F-43m CdS(110) on I-42d CuInSe2(101), fit 2 was studied in r2SCAN+rVV10, where its separation work equals 0.502 J/m², its shortest nearest-neighbour distance across the interface equals 2.18 Å and its interfacial dipole energy equals 0.0812 eV.

a Mo<sub>0.25</sub>W<sub>0.75</sub>Te<sub>2</sub>/GaS heterobilayer was studied in r2SCAN+rVV10, where its interface binding energy equals 14.5 meV Å⁻², its interlayer spacing equals 3.73 Å and its interface dipole potential step equals 0.0265 eV.

Fm-3m Ag(110) on R-3m BaTiF6(11-20) was studied in r2SCAN+rVV10 with HSE06 band edges (remark: this method failed a lab check: a barrier's change between two metals on one substrate), where its E<sub>c</sub> − E<sub>F</sub> at the interface equals 0.610 eV and its E<sub>F</sub> − E<sub>v</sub> at the interface equals 6.03 eV.

Within r2SCAN+rVV10, a PtSSe/GaS heterobilayer is found to have an interface binding energy of 13.2 meV Å⁻², an interlayer spacing of 3.49 Å and an interface dipole potential step of 0.0769 eV.

Within r2SCAN+rVV10 with HSE06 band edges, the BaMg<sub>2</sub>Bi<sub>2</sub>(0001) (P-3m1)/CdSe(111)A (F-43m) heterojunction, coincidence cell 2 is found to have a valence band offset (film relative to the substrate) of 1.39 eV and a conduction band offset (film relative to the substrate) of 0.572 eV.

the Na<sub>3</sub>Sb(0001) (P6<sub>3</sub>/mmc)/MoTe<sub>2</sub>(0001) (P6<sub>3</sub>/mmc) heterojunction was studied in r2SCAN+rVV10 with HSE06 band edges, where its valence band offset (film relative to the substrate) equals 0.938 eV and its conduction band offset (film relative to the substrate) equals 0.617 eV.

Within r2SCAN+rVV10 with HSE06 band edges, the BaTiO<sub>3</sub>(010) (Amm2)/CsCl(110) (Pm-3m) heterojunction is found to have a valence band offset (film relative to the substrate) of 0.941 eV and a conduction band offset (film relative to the substrate) of -2.13 eV.

GaN(110) (F-43m) on an InAs(110) (F-43m) substrate, coincidence cell 3 was studied in r2SCAN+rVV10, where its separation work equals 1.03 J/m², its shortest nearest-neighbour distance across the interface equals 1.93 Å and its interfacial dipole energy equals 0.331 eV.

InP(110) (F-43m) on a HgCdO<sub>2</sub>(11-1) (C2/m) substrate was studied in r2SCAN+rVV10, where its separation work equals 1.09 J/m², its shortest nearest-neighbour distance across the interface equals 1.60 Å and its interfacial dipole energy equals 0.642 eV.

Within r2SCAN+rVV10, ScAl<sub>3</sub>(110) (Pm-3m) on a Nb(110) (Im-3m) substrate is found to have a separation work of 3.28 J/m², a shortest nearest-neighbour distance across the interface of 2.61 Å and a contact potential across the interface of -0.601 eV.

Fd-3m La2Zr2O7(110) on I-42d CuAlTe2(110) was studied in r2SCAN+rVV10 with HSE06 band edges, where its valence band offset (film relative to the substrate) equals -2.40 eV and its conduction band offset (film relative to the substrate) equals 1.04 eV.

TlSe(100) (I4/mcm) on a Ba<sub>2</sub>ZnN<sub>2</sub>(110) (I4/mmm) substrate was studied in r2SCAN+rVV10, where its separation work equals 0.705 J/m², its shortest nearest-neighbour distance across the interface equals 1.93 Å and its interfacial dipole energy equals 2.11 eV.

Al(110) (Fm-3m) on a Pb<sub>2</sub>O<sub>3</sub>(100) (P2<sub>1</sub>/c) substrate was studied in r2SCAN+rVV10, where its shortest nearest-neighbour distance across the interface equals 1.75 Å and its interfacial dipole energy equals -0.0419 eV.

Within r2SCAN+rVV10, Sb<sub>2</sub>S<sub>3</sub>(100) (Pnma) on a Bi<sub>2</sub>Te<sub>3</sub>(0001) (R-3m) substrate is found to have a separation work of 0.222 J/m², a shortest nearest-neighbour distance across the interface of 3.62 Å and an interfacial dipole energy of 0.0588 eV.

Within r2SCAN+rVV10, Ag(111) (Fm-3m) on a Ba<sub>3</sub>Nb<sub>2</sub>O<sub>8</sub>(0001) (R-3m) substrate, coincidence cell 2 is found to have a shortest nearest-neighbour distance across the interface of 2.81 Å and an interfacial dipole energy of 2.15 eV.

Within r2SCAN+rVV10 with HSE06 band edges, a Ta(100) (Im-3m) contact on CaMoO<sub>4</sub>(001) (I4<sub>1</sub>/a) (remark: this method failed a lab check: a barrier's change between two metals on one substrate) is found to have an E<sub>c</sub> − E<sub>F</sub> at the interface of 0.339 eV and an E<sub>F</sub> − E<sub>v</sub> at the interface of 4.48 eV.

Within r2SCAN+rVV10 with HSE06 band edges, a Zr(10-10) (P6<sub>3</sub>/mmc) contact on HfZrO<sub>4</sub>(001) (P2<sub>1</sub>) [ferroelectric hafnia (100)] (remark: this method failed a lab check: a barrier's change between two metals on one substrate) is found to have an E<sub>c</sub> − E<sub>F</sub> at the interface of 1.19 eV and an E<sub>F</sub> − E<sub>v</sub> at the interface of 4.53 eV.

Within r2SCAN with hybrid band edges, an a-AlScO<sub>3</sub> gate dielectric on GaN (remark: a learned potential made the glass; this method failed a lab check: barrier for electrons) is found to have a conduction band offset (CBO, the insulator relative to the semiconductor) of 2.13 eV.

Within r2SCAN+rVV10, Sr<sub>2</sub>PdO<sub>3</sub>(001) (Immm) on a Rb<sub>2</sub>O(111) (Fm-3m) substrate is found to have a separation work of 0.478 J/m², a shortest nearest-neighbour distance across the interface of 2.69 Å and an interfacial dipole energy of 1.12 eV.

Within r2SCAN+rVV10, ZnGa<sub>2</sub>Se<sub>4</sub>(100) (I-4) on a GaP(100) (F-43m) substrate is found to have a separation work of 1.01 J/m², a shortest nearest-neighbour distance across the interface of 2.32 Å and an interfacial dipole energy of 0.997 eV.

the RuSi–a-ZrO<sub>2</sub> interface was studied in r2SCAN with HSE06 band edges (remark: a learned potential made the glass; doubtful), where its E<sub>F</sub> − E<sub>v</sub> at the interface equals 3.72 eV.

the BaSiO<sub>3</sub>(001) (P2<sub>1</sub>2<sub>1</sub>2<sub>1</sub>)/Al<sub>4</sub>CO<sub>4</sub>(010) (Cmc2<sub>1</sub>) heterojunction was studied in r2SCAN+rVV10 with HSE06 band edges, where its valence band offset (film relative to the substrate) equals -0.857 eV and its conduction band offset (film relative to the substrate) equals 0.394 eV.

CsPbBr<sub>3</sub>(110) (Pm-3m) on a Cu<sub>2</sub>O(110) (Pn-3m) substrate was studied in r2SCAN+rVV10, where its shortest nearest-neighbour distance across the interface equals 2.24 Å.

an a-Zr<sub>0.8</sub>La<sub>0.2</sub>O<sub>1.9</sub> gate dielectric on 4H-SiC was studied in dielectric-dependent PBE0 (remark: a learned potential made the glass), where its computed insulator band gap equals 5.71 eV.